Calculated properties

amorphous In-Ga-Zn-O (In:Ga:Zn = 5:1:6), Zn atom (bonded to 4 O; 3.69 Å from the defect) at an O vacancy (charge 0; the missing O was bonded to 1 In and 3 Zn; nearest metals In at 1.8 Å, Zn at 1.9 Å, Zn at 2.1 Å, Zn at 2.7 Å and Zn at 3.7 Å)
functional: HSE06 on r2SCAN geometries
remark: such values missed their lab check; a learned potential made the glass
C_Q (e²qQ/h) of ⁶⁷Zn: -23.1 MHz

the aqueous cleavage of the Si-N bond of Si(NH2)(OH)2-N(SiH3)2 (a cluster model of silicon nitride) by HF, 3 further explicit waters, etchant at 1 mol/L, associative path
functional: ωB97M-V/C-PCM//B3LYP-D4
remark: this method missed its lab check; in ωB97M-V/SMD it lies below a neighboring minimum, so is no barrier from that side
ΔG‡ for H transfer via TS3 measured from the separated reactants at 25 °C: 43.3 kJ/mol

amorphous In-Ga-Zn-O (In:Ga:Zn = 1:1:2), O atom (bonded to 1 In, 1 Ga and 2 Zn; to 1 In, 1 Ga and 1 Zn without the defect; 2.77 Å from the defect) at an O vacancy with one H 2.1 Å away (charge -1; as H on metal; the missing O was bonded to 2 Ga and 1 Zn; the metals nearest to the vacant site are Ga at 1.4 Å, Ga at 1.4 Å, Zn at 2.1 Å, In at 3.1 Å and Zn at 3.1 Å)
functional: DFT-r2SCAN
remark: such values missed their lab check; a learned potential made the glass; metals trap two of the electrons, and in HSE06 such forms are almost never as stable as charge +1
¹⁷O QCC (C_Q): 2.50 MHz
EFG tensor asymmetry: 0.45

the aqueous cleavage of the Si-N bond of SiF3-NHSi(NH2)3 (a cluster model of silicon nitride) by F⁻, 3 further explicit waters, etchant at 1 mol/L, associative path
functional: LC-ωPBE-D3(BJ)/SMD//B3LYP-D4
remark: this method missed its lab check; the change with temperature is unreliable; ωB97M-V's Si-N barriers are far below those from measured etch rates
log10 of the per-bond transition state theory rate in s⁻¹ at 80 °C in 1 M etchant: 4.2

pristine (1-102) facet of α-phase Al2O3, O atom (in C5H7O2; bonded to C, and to Al of the surface; accepting an H bond from O; one of 2 alike) of reacted acetylacetone (enol) (split into C5H7O2 (on Al) and H (on O)), coverage = 0.82/nm2
functional: r2SCAN ΔSCF on r2SCAN+rVV10 geometries
remark: other products may be lower
binding energy Eb of the oxygen 1s level with respect to the vacuum level of the surface without adsorbates (calibrated to one measured line): 536.99 eV
O 1s chemical shift referenced to the substrate's own O 1s line: 0.97 eV
O 1s core-level shift excluding final-state screening, relative to the same line of the substrate: 0.76 eV
final-state contribution to the O 1s core-level shift relative to the substrate peak: 0.21 eV

polar orthorhombic (Pca21) Hf0.75Zr0.25O2 with Ge on 3.12% of the cation sites, stress-free, one quasi-random Hf23Zr8GeO64 cell
functional: DFT-r2SCAN
remark: not checked against measurements
a: 5.271 Å
lattice constant b: 5.030 Å
lattice parameter c: 5.063 Å

a single Na adatom on Ru(0001), with a full layer of H in fcc hollows
functional: transition-state theory on r2SCAN+rVV10
remark: this method missed its lab check on barriers; only a scale, as the barrier is under 3 kT
hopping rate per path in the easiest direction at 250 °C: 3.1e+11 s⁻¹
hopping rate per path in the easiest direction at 400 °C: 5.4e+11 s⁻¹

BN in F-43m, Mg on B's site next to a vacancy of N, charge +1, spin 1/2, about C3v symmetry, nucleus: B with 3 N at 1.48 to 1.49 Å, with the most spin, mean of 3 alike
functional: DFT-HSE06
remark: in a test radical the isotropic part was over 25% off the all-electron value
smallest-magnitude ¹¹B A-tensor principal component: -2.90 MHz
intermediate-magnitude principal value of A(¹¹B): -3.04 MHz
¹¹B principal hyperfine component Azz (largest in magnitude): 27.5 MHz
part of the ¹¹B hyperfine constant a_iso due to core-electron spin polarization: -12.1 MHz

C-for-Si substitution in the near-interface region of SiO2 on polar-oriented 4H-SiC, 2.3 Å deep in a-SiO2 on C-face 4H-SiC (000-1), interface 2, 4 O neighbours
functional: TASK
remark: one site in one model; includes a wider rearrangement of the stack; the same calculation in HSE06 missed its lab check
trap energy ET − EV for the +1/0 transition, with EV of 4H-SiC: 0.17 eV

rutile-phase TiO2 containing 1 Sr and 2 Ta in place of Ti atoms per 16 formula units, most favorable arrangement found, P1 symmetry, no external stress
functional: r2SCAN+rVV10
remark: not checked against measurements; the rutile cell can't hold a distortion that may lower it
computed band gap: 2.29 eV

reaction Si(SiH3)(OH)2-SiH3 + OH⁻ (Si-Si cleavage, aqueous, Si cluster model), no extra explicit waters, [etchant] = 1 mol/L, by an associative mechanism
functional: PBE0-D3(BJ)/SMD//B3LYP-D4
remark: this method missed its lab check; with so few waters the barrier may be far off
activation free energy at 25 °C (largest rise from the reactants or any earlier minimum): 58.6 kJ/mol
log10 of the per-bond transition state theory rate in s⁻¹ at 25 °C in 1 M etchant: 2.5

AlN, complex of carbon on the nitrogen site and carbon on the nitrogen site, charge -1, spin 1/2, about Cs symmetry, nucleus: Al with 1 C at 1.91 Å and 3 N at 1.91 to 1.93 Å, 1.91 Å from the atom with the most spin
functional: DD-PBE0 on HSE06 geometries
remark: the isotropic part lacks core polarization
²⁷Al isotropic hyperfine coupling constant: 10.1 MHz
axial part b of the aluminum-27 hyperfine interaction (A∥ = A_iso + 2b): 1.97 MHz

one Mg atom adsorbed on Si(111) with each topmost Si atom capped by a single F
functional: r2SCAN+rVV10
remark: an idealized termination
nearest-neighbor F distance at the lowest-energy site: 2.05 Å
had at the global-minimum site (zero at the clean surface's outermost atom): 0.93 Å
absolute Hirshfeld spin moment of the adatom at its most stable site: 0.72 Bohr magnetons

GaN(0001), with three F for every four top Ga atoms, after adsorbing 5.7 HF per nm², 1.05 nm² cell
functional: RPBE//r2SCAN+rVV10
remark: a rebuilt layer, which a real surface needn't reach; the polar slab has an unscreened field
vacuum-level shift ΔE_vac from the unmodified surface, with the slab-interior potential as reference: -0.53 eV

fluorinated m-HfO2(-111), F areal density 18.3 × 10¹⁴ cm⁻², etch step *HfF4 + *O + HF(g) + HF(g) → *HfF4-F + *O-H + HF(g) (HF splitting its H-F bond over HfF4 and O, with a second HF as the proton's relay), bonded neighbors of one Hf in the initial state: O (1.96, 1.98, 2.22 Å), F (2.01, 2.05, 2.14, 2.34 Å), lateral cell area 1.31 nm²
functional: r2SCAN+rVV10
remark: not checked against measurements; the product is barely a minimum; the surface is metastable, as it has a lower form
reaction energy from the separated reactants to the adsorbed products, before desorption: -0.13 eV

bare Cu(111) surface, surface Cu atom (bonded to 9 Cu, and to N of the adsorbate; 0.1 Å above the adsorbate-free surface's top heavy atom; one of 4 alike) beside the adsorbed product of the step N2H4 → NH2* + NH2* (N2H4 dissociates at its N-N bond), coverage = 1.14/nm2
functional: r2SCAN ΔSCF on r2SCAN+rVV10 geometries
remark: the product may have lower forms
Cu 2p3/2 binding energy (referenced to the Fermi level, calibrated to one measured line): 932.50 eV
Cu 2p3/2 chemical shift referenced to the substrate's own Cu 2p3/2 line: -0.31 eV
Cu 2p3/2 core-level shift excluding final-state screening, relative to the same line of the substrate: -0.14 eV
final-state contribution to the Cu 2p3/2 core-level shift relative to the substrate peak: -0.17 eV

a-In-Ga-O (cation ratio In:Ga = 1:2), O atom (bonded to 1 In and 2 Ga; 2.64 Å from the defect) at an O vacancy (charge +2; the missing O was bonded to 1 In and 2 Ga; nearest metals Ga at 1.7 Å, Ga at 2.0 Å, In at 2.5 Å, Ga at 3.0 Å and Ga at 3.0 Å)
functional: DFT-r2SCAN
remark: not checked against measurements; a learned potential made the glass; without the cell's charged background, about 0.2 eV higher per unit of positive charge; with the core hole its sign may differ
ΔEB(O 1s, initial state) with respect to the pristine-film O average: 0.14 eV
initial-state O 1s core-level shift (CLS) from the same atom's binding energy in the pristine structure: 0.19 eV

zinc-blende GaSb in F-43m, O on Sb's site, net spin 1 μB at charge 0 and 0 μB at charge -1, in a metastable form at charge -1
functional: DD-r2SCAN
remark: one charge is never the lowest (negative U); such values missed their lab check
Franck-Condon photoionization energy for electron release from charge -1: 0.50 eV
vertical transition energy for radiative hole capture, initial charge state -1: 0.20 eV

diamond (C), complex of silicon on a lattice site and a carbon interstitial, charge +1, spin 1/2, about Cs symmetry, nucleus: C with 3 C at 1.40 to 1.49 Å and 1 Si at 1.78 Å, 2.12 Å from the atom with the most spin
functional: PBEsol on HSE06 geometries
¹³C Fermi contact term a: 90.4 MHz
¹³C anisotropic hyperfine parameter b (A∥ = a + 2b): 11.5 MHz
N↑ − N↓ in the atom's Voronoi cell: 0.096 electrons

a-Ga-Zn-O (cation ratio Ga:Zn = 2:1), O atom (neighbours Ga at 1.80 Å (which has 4 O), Zn at 2.03 Å (4 O), Zn at 2.06 Å (5 O), Zn at 2.14 Å (4 O)), quenched structure 2, no defects, broadening of 1 eV, energy axis shifted so the ZnO peak matches experiment
functional: r2SCAN with half a core hole
remark: such values missed their lab check; a learned potential made the glass
O K-edge XANES onset energy at σ = 0.25 Mb: 532.18 eV
spectral centroid Ec of the oxygen K-edge absorption in the range 528 to 548 eV: 538.91 eV
O K-edge XAS peak position (1st of 2 peaks): 535.9 eV
O K-edge absorption peak energy (2nd of 2 peaks): 538.0 eV

a-In-Ga-O (cation ratio In:Ga = 1:5), Ga atom (bonded to 4 O; to 5 O without the defect; 3.81 Å from the defect) at an O vacancy (charge +2; the missing O was bonded to 4 Ga; nearest metals Ga at 2.2 Å, Ga at 2.3 Å, Ga at 3.1 Å, Ga at 3.1 Å and Ga at 3.1 Å)
functional: LAK on r2SCAN geometries
remark: such values missed their lab check; a learned potential made the glass; includes a lasting rearrangement of the glass
NQCC C_Q for Ga-71: -21.2 MHz

substitutional Sn on an Ga site near the amorphous HfO2/amorphous InGa3Zn2O8 interface, a-InGa3Zn2O8 side, 1.4 Å from interface 1, site with 5 O nearest neighbors
functional: DFT-HSE06
remark: one site in one model
spin-only total magnetic moment of the supercell, charge state +1: 0.00 Bohr magnetons
d_min of the Sn atom (bond to O, q = +1): 2.024 Å
IAO atomic charge of Sn for the defect in charge state +1: 1.70 e

Sn atom inserted into amorphous Si4O5N2, charge q = +2, EF − E_VBM = Eg/2, mean of the per-cell minimum-energy sites
functional: r2SCAN+rVV10 on r2SCAN geometries
remark: not checked against measurements; a learned potential made the glass
solution energy with bulk tin as the reference state: 1.97 eV
solution energy relative to a free Sn atom: -1.42 eV

SiH3SiH2SiH2 on (010)-oriented NiSi with a mixed Ni/Si terminating layer (crystal axes chosen so that b < a < c)
functional: rev-vdW-DF2
remark: this method missed its lab check; an adsorbate has partly split
ΔE_form (ref. SiH4(g) and H2(g)): -2.07 eV

3C-SiC in F-43m, Co on Si's site, net spin 3 μB at charge 0 and 4 μB at charge -1, in a metastable form at charge 0
functional: DD-r2SCAN
remark: the spin is unsure
ΔQ (0/-1): 0.80 amu^½ Å
largest shift in atomic position between the relaxed 0 and -1 charge states: 0.07 Å

Sb-for-Ge substitution at the (Ge2O)≡Ge• dangling-bond site near Al2O3 on Ge(001), 0.8 Å beneath the top (001) surface of Ge in contact with Al2O3, interface 1
functional: DFT-HSE06
remark: one site in one model
spin-only total magnetic moment of the supercell, charge state 0: 0.00 Bohr magnetons
d_min of the Sb atom (bond to O, q = 0): 2.104 Å
IAO atomic charge of Sb for the defect in charge state 0: 0.61 e

Ti on the Mo sublattice in 2D Janus MoSSe (2H, free-standing monolayer)
functional: DFT-HSE06
remark: a charge is only barely stable
stable charge state at midgap Fermi level: -1 e
highest stable charge state: 1 e
most negative stable charge state: -2 e

interstitial H near the interface of Si2N2O on Si(001), 1.0 Å into the Si from interface 1, bonded to 1 Si at charge +1, bonded to 1 Si at charge -1
functional: DFT-r2SCAN
remark: one site in one model; shallow levels aren't counted; includes a wider rearrangement of the stack
stable charge state throughout the Si band gap: 1 e

a-Ga-Zn-O (cation ratio Ga:Zn = 1:1), O atom (bonded to 1 Ga and 2 Zn at 1.83 to 1.96 Å), undefected host, quenched structure no. 5
functional: HSE06 on r2SCAN geometries
remark: such values missed their lab check; a learned potential made the glass; the sign means little, as η is near 1
¹⁷O QCC (C_Q): -5.11 MHz

amorphous In-Ga-Zn-O (In:Ga:Zn = 3:1:1), O atom (bonded to 3 In and 1 Zn; 2.92 Å from the defect) at interstitial H (charge -1; as H on metal; nearest metals In at 1.9 Å, In at 2.2 Å, Ga at 2.8 Å, Zn at 2.9 Å and In at 2.9 Å)
functional: LAK on r2SCAN geometries
remark: such values missed their lab check; a learned potential made the glass; usually not the lowest form at this charge
¹⁷O QCC (C_Q): -2.13 MHz

a shorted capacitor of polar (Pca21) HfO2 (001) between Mo(110) electrodes, 8 cation planes thick, bcc Mo strained to fit the film, abrupt single-domain model, polarization counted from cubic fluorite, with 1 O added for each outermost cation at its top interface, polarized away from the top interface, planes counted from the interface that the polarization points away from
functional: r2SCAN+rVV10
remark: not checked against measurements
PDOS of cation plane 1 at the Fermi level: 0.030 per eV per cation
PDOS of cation plane 2 at the Fermi level: 0.0014 per eV per cation
PDOS of cation plane 3 at the Fermi level: 9.8e-05 per eV per cation
PDOS of cation plane 4 at the Fermi level: 8.6e-06 per eV per cation
PDOS of cation plane 5 at the Fermi level: 3.5e-05 per eV per cation
PDOS of cation plane 6 at the Fermi level: 0.00052 per eV per cation

Ge, complex of indium on a lattice site and the vacancy, N↑ − N↓ equivalent to 1 μB at q = 0 and 0 μB at q = -1
functional: HISS
remark: it has rearranged away from the named sites; the spin is unsure; such values missed their lab check
FWHM at 0 K of the luminescence from electron capture by a centre of charge 0: 0.05 eV
spectral width of the emission at T = 0 K (h⁺ capture, initial q = -1): 0.05 eV